WMo [R-3m], on the lattice of NbMo
functional: DFT-PBE
electronic density of states near the Fermi level (within about 0.2 eV): 0.749 states/eV per atom
Fermi velocity averaged over the Fermi surface: 6.990 10⁵ m/s

NaAuCl2 [Amm2]
functional: DFT-r2SCAN
electronic density of states near the Fermi level (within about 0.2 eV): 0.056 states/eV per atom

Ta-Ni-Cu-Ga compound TaNi3Cu3Ga [Pmmm, orthorhombic]
functional: DFT-PBEsol
electronic density of states near the Fermi level (within about 0.2 eV): 0.953 states/eV per atom

fluorite-type SnO2 [Fm-3m, cubic]
functional: DFT-PBE
electronic density of states near the Fermi level (within about 0.2 eV): 0.015 states/eV per atom

Al2Hf4CN [P-3m1, trigonal], (0001) biaxial strain, ε = +1.5%
functional: PBEsol+SOC
electronic density of states near the Fermi level (within about 0.2 eV): 0.347 states/eV per atom

BeCo2O3 [Imm2]
functional: DFT-PBE
remark: not the ground state
electronic density of states near the Fermi level (within about 0.2 eV): 0.782 states/eV per atom
spin polarisation near the Fermi level: -90.79 %
maximum spin magnetic moment on a single atom: 2.513 μB

hcp Ru, (0001) biaxial strain, ε = +1%
functional: DFT-PBE
electronic density of states near the Fermi level (within about 0.2 eV): 0.782 states/eV per atom
Fermi velocity averaged over the Fermi surface: 6.918 10⁵ m/s

SnGePb6 [P-42m], +1.5% biaxial strain in the (001) plane
functional: DFT-PBEsol
electronic density of states near the Fermi level (within about 0.2 eV): 0.260 states/eV per atom

tantalum telluride TaTe2 [P6_3/mmc, hexagonal]
functional: DFT (LDA)
electronic density of states near the Fermi level (within about 0.2 eV): 0.772 states/eV per atom

HfZrSn2Te8, sheet, +1.5% biaxial strain in its plane
functional: DFT-PBEsol
electronic density of states near the Fermi level (within about 0.2 eV): 0.370 states/eV per atom
energy difference ΔE with respect to the unstrained lattice: 3.412 meV/atom
average in-plane stress σ_2D (+ tensile, − compressive): 0.830 N/m

Zr-Ag compound ZrAg [Pm-3m, cubic]
functional: DFT-PBEsol
electronic density of states near the Fermi level (within about 0.2 eV): 1.510 states/eV per atom
Fermi velocity averaged over the Fermi surface: 2.946 10⁵ m/s
relative energy vs. the P4/nmm polymorph: 148.3 meV/atom

VO2(R)
functional: DFT-PBEsol
electronic density of states near the Fermi level (within about 0.2 eV): 0.503 states/eV per atom
spin polarisation near the Fermi level: 83.02 %
maximum spin magnetic moment on a single atom: 1.015 μB